{"formula": "VB2F8", "sg": "C2/m, No. 12", "case": "neutral B interstitial (B_{i}), 33-atom host supercell", "xc": "HSE06+D3(BJ)", "calculated max. energy gap near E_F [eV]": 3.013, "calculated gap between the highest occupied and lowest unoccupied levels [eV]": 3.013, "total magnetization of the cell [Bohr magnetons]": 10, "maximum spin magnetic moment on a single atom [Bohr magnetons]": 2.532}
{"formula": "Mg4Zn3O7", "sg": "Imm2, No. 44", "xc": "LDA", "calculated max. energy gap near E_F [eV]": 2.402, "calculated gap between the highest occupied and lowest unoccupied levels [eV]": 2.402}
{"formula": "PtSSe", "case": "Te substitutional on Se (TeSe) (site 3 of 4) in a sheet, 1 in every 12 substituted", "xc": "r2SCAN", "calculated max. energy gap near E_F [eV]": 1.611, "calculated gap between the highest occupied and lowest unoccupied levels [eV]": 1.611}
{"formula": "H6CdI2C2N2O2", "sg": "P-1, No. 2", "xc": "r2SCAN+D3(BJ)", "calculated max. energy gap near E_F [eV]": 3.413, "calculated gap between the highest occupied and lowest unoccupied levels [eV]": 3.413}
{"formula": "YSc2In3N6", "sg": "Pmm2, No. 25", "xc": "PBEsol", "calculated max. energy gap near E_F [eV]": 1.292, "calculated gap between the highest occupied and lowest unoccupied levels [eV]": 1.292}
{"formula": "rhombohedral BiFeO3", "sg": "R3c", "case": "Li substituting for Bi, 1 in 8", "xc": "HISS", "calculated max. energy gap near E_F [eV]": 2.285, "calculated gap between the highest occupied and lowest unoccupied levels [eV]": 2.285, "total magnetization of the cell [Bohr magnetons]": 2, "maximum spin magnetic moment on a single atom [Bohr magnetons]": 4.144}
{"formula": "BaIn2S2Se2", "sg": "Cccm", "xc": "HSEsol", "calculated max. energy gap near E_F [eV]": 2.885, "calculated gap between the highest occupied and lowest unoccupied levels [eV]": 2.885}
{"formula": "ordered W0.25Mo0.75S0.75Te1.25", "sg": "Pm, No. 6", "xc": "LAK", "calculated max. energy gap near E_F [eV]": 0.846, "calculated gap between the highest occupied and lowest unoccupied levels [eV]": 0.846}
{"formula": "Sr2HfPtO6", "sg": "C2/m, No. 12", "xc": "PBEsol", "calculated max. energy gap near E_F [eV]": 1.771, "calculated gap between the highest occupied and lowest unoccupied levels [eV]": 1.771}
{"formula": "2H-CuAlO2", "sg": "P63/mmc", "case": "Zn substituting for Cu, 1 in 8", "xc": "HSE06", "calculated max. energy gap near E_F [eV]": 1.461, "calculated gap between the highest occupied and lowest unoccupied levels [eV]": 0.412, "total magnetization of the cell [Bohr magnetons]": 1, "maximum spin magnetic moment on a single atom [Bohr magnetons]": 0.197}
{"formula": "SiSe2", "sg": "C2/m, No. 12", "case": "Sn substitutional on Se (SnSe), 1 in every 24 substituted", "xc": "rVV10", "calculated max. energy gap near E_F [eV]": 1.036, "calculated gap between the highest occupied and lowest unoccupied levels [eV]": 1.036, "experiment": "undoped SiSe2 (phase not stated): band gap 2.4 eV"}
{"formula": "MgSc6HfN8", "sg": "C2/m, No. 12", "case": "neutral Li interstitial (Li_{i}), 48-atom host supercell", "xc": "HSE06", "calculated max. energy gap near E_F [eV]": 1.079, "calculated gap between the highest occupied and lowest unoccupied levels [eV]": 0.000}
{"formula": "monoclinic AlNbO4", "sg": "C2/m", "case": "Rh substituting for Nb, 1 in 6", "xc": "HISS", "calculated max. energy gap near E_F [eV]": 3.010, "calculated gap between the highest occupied and lowest unoccupied levels [eV]": 3.010, "total magnetization of the cell [Bohr magnetons]": 2, "maximum spin magnetic moment on a single atom [Bohr magnetons]": 0.854}
{"formula": "Ca2AlGeP", "sg": "P21/m, No. 11", "xc": "HSE03", "calculated max. energy gap near E_F [eV]": 0.324, "calculated gap between the highest occupied and lowest unoccupied levels [eV]": 0.324}
{"formula": "Li2ClBr", "sg": "P-4m2", "xc": "HSE06", "calculated max. energy gap near E_F [eV]": 6.484, "calculated gap between the highest occupied and lowest unoccupied levels [eV]": 6.484}
{"formula": "rutile SnO2", "sg": "P42/mnm", "case": "Ni substituting for Sn, 1 in 8", "xc": "DD-r2SCANH", "remark": "doubtful", "calculated max. energy gap near E_F [eV]": 2.275, "experiment": "undoped SnO2 (rutile, P42/mnm): band gap 3.54 eV (298 K, direct)"}
{"formula": "AgCuHgSiSe4", "sg": "I-4", "case": "Bi substituting for Hg, 1 in 4", "xc": "HISS", "calculated max. energy gap near E_F [eV]": 0.544, "calculated gap between the highest occupied and lowest unoccupied levels [eV]": 0.000}
{"formula": "Ba2HfSe4", "sg": "P21/m, No. 11", "case": "Ta substitutional on Hf (TaHf), 1 in every 4 substituted", "xc": "SOGGA11", "calculated max. energy gap near E_F [eV]": 2.207, "calculated gap between the highest occupied and lowest unoccupied levels [eV]": 0.043}
{"formula": "SrGeV2O8", "sg": "P-3, No. 147", "case": "neutral vacancy on the O sublattice (v_{O}) (1-fold site), 36-atom host supercell", "xc": "HSE06", "calculated max. energy gap near E_F [eV]": 2.346, "calculated gap between the highest occupied and lowest unoccupied levels [eV]": 0.994, "total magnetization of the cell [Bohr magnetons]": 2, "maximum spin magnetic moment on a single atom [Bohr magnetons]": 1.686}
{"formula": "rhombohedral GaF3", "xc": "CAM-B3LYP", "calculated max. energy gap near E_F [eV]": 10.99, "calculated gap between the highest occupied and lowest unoccupied levels [eV]": 10.99, "experiment": "band gap 9.6 eV (rhombohedral)"}
{"formula": "Y6MoO12", "sg": "R-3, No. 148", "case": "S substitutional on O (SO) (next to 4 Y), 1 in every 36 substituted", "xc": "r2SCAN0", "calculated max. energy gap near E_F [eV]": 3.596, "calculated gap between the highest occupied and lowest unoccupied levels [eV]": 3.596}
{"formula": "K2CdSn", "sg": "Cmcm, No. 63", "xc": "HSE06", "calculated max. energy gap near E_F [eV]": 0.286, "calculated gap between the highest occupied and lowest unoccupied levels [eV]": 0.286}
{"formula": "hexagonal BaTiO3", "sg": "P63/mmc, No. 194", "xc": "DD-RSH-CAM", "calculated max. energy gap near E_F [eV]": 4.380, "calculated gap between the highest occupied and lowest unoccupied levels [eV]": 4.380, "experiment": "BaTiO3 (tetragonal, P4mm): band gap 3.2 eV"}
{"formula": "ordered In0.5Ga1.5Se2Te", "sg": "Cm, No. 8", "case": "S substitutional on Te (STe) (next to 3 Ga), with 8.33% sulfur", "xc": "Hartree-Fock", "calculated max. energy gap near E_F [eV]": 7.557, "calculated gap between the highest occupied and lowest unoccupied levels [eV]": 7.557}